With PBEsol with a finer k-mesh on r2SCAN+rVV10 geometries, we obtain for a shorted capacitor of wurtzite Al0.67Sc0.33N (0001) between Rh(111) electrodes (8 cation planes thick, ordered alloy with zigzag chains of the rarer cation, fcc Rh strained to fit the film, abrupt single-domain model, polarized from bottom to top, with one N moved from the film's outermost layer into the electrode at the top interface, one per 83 Å², neutral cell) (remark: not checked against measurements) an E(N moved into electrode) − E(N on its original site) of 2.22 eV.
With PBEsol with a finer k-mesh on r2SCAN+rVV10 geometries, we obtain for a shorted capacitor of wurtzite AlN (0001) between RuAl(110) electrodes (8 cation planes thick, CsCl-type RuAl strained to fit the film, abrupt single-domain model, polarized from bottom to top, with one N moved from the film's outermost layer into the electrode at the bottom interface, one per 83 Å², neutral cell) (remark: not checked against measurements; the electrode is strained by up to 6.2%) an E(N moved into electrode) − E(N on its original site) of 1.86 eV.